Task: estimate the r2SCAN meta-GGA result for Pb2Cu3PdO7 in P2/m.
Answer: net magnetization 0.00 Bohr magnetons per atom

Q: What does DFT (PBEsol) give for Zr3AlC3 in P6_3/mmc?
A: The shear elastic modulus is 115 GPa and the E-modulus is 287 GPa.